Simulation summary

tetragonal CuInSi₂As₄ in P4̄2m by HSE06 -> calculated band gap 0.4 eV
orthorhombic AlPS in Pnma by BEEF-vdW -> formation energy -0.7 eV/atom
BaPdF4 in I4/mcm, temperature: 300 by r²SCAN -> lattice thermal conductivity in its best direction at 300 K by the Boltzmann equation in r2SCAN 3.23 W/(m K), lattice thermal conductivity in r2SCAN at 300 K in the worst direction 2.39 W/(m K), ratio of the lattice thermal conductivity in r2SCAN at 300 K in the best direction to that in the worst 1.4, mean lattice thermal conductivity with one isotope of each element at 300 K by the Boltzmann equation in r2SCAN 2.68 W/(m K), mean width of the phonons, as a share of their frequency, in r2SCAN at 300 K 4.3 %, share of the lattice thermal conductivity that is tunnelling between modes at 300 K by the Boltzmann equation in r2SCAN 9 %
orthorhombic MgPuO₄ in Cmmm by r²SCAN -> formation energy -2.8 eV/atom
monoclinic Sr₅Mg₆Hg₄P₁₀ in C2/m by r²SCAN -> density 4.80 g/cm³, energy above competing phases 27 meV/atom
tetragonal YMgPb in I4/mmm by isotropic Eliashberg theory in PBEsol -> superconducting temperature by isotropic Eliashberg theory 0.0 K
tetragonal NaLiAl₂Te₄ in I4̄ by r²SCAN -> formation energy -0.8 eV/atom
cubic Ti₂TaRu in Fm3̄m by GGA-PBEsol -> resistivity at 300 K 22 μΩ cm
hexagonal SrYS₂ in P6₃/mmc by r²SCAN -> density 4.17 g/cm³, energy above competing phases 79 meV/atom, states at Fermi level 0.28 per eV per atom
orthorhombic BeB₂C₂ in Pmm2 by r²SCAN -> formation energy 0.0 eV/atom
tetragonal KBeP in P4/nmm by HSE06 -> calculated band gap 1.8 eV
CeRuH3 in Pm-3m by r²SCAN -> largest atomic moment 0.99 μB, magnetisation 0.24 T, size of the spin polarisation at Fermi level 41 %, lead of parallel spins over the best other order 8 meV per magnetic atom
monoclinic CsAg₂AuS₂ in C2/m by r²SCAN+rVV10 -> density 5.97 g/cm³, energy above competing phases 5 meV/atom, cohesive energy 3.36 eV/atom
tetragonal SrTlIn₃ in I4mm by r²SCAN -> density 7.05 g/cm³, cohesive energy 2.54 eV/atom, states at Fermi level 0.232 per eV per atom
fluorite-type scandium dihydride in Fm3̄m by r²SCAN -> highest zone-centre line's slope with pressure 11.67 cm⁻¹ per GPa, highest zone-centre line's Grüneisen parameter 0.96, highest Raman-active line's slope with pressure 11.67 cm⁻¹ per GPa, least Grüneisen parameter of a zone-centre line above 50 cm⁻¹ 0.96, bulk modulus under hydrostatic pressure 101 GPa, highest vibration at Γ, without the longitudinal shift 1231 cm⁻¹
YAgTe2 in P-421m by r²SCAN+rVV10 -> lowest optical vibration at Γ 40 cm⁻¹, highest vibration at Γ, with the longitudinal shift 197 cm⁻¹, mean frequency of the polar vibrations 103 cm⁻¹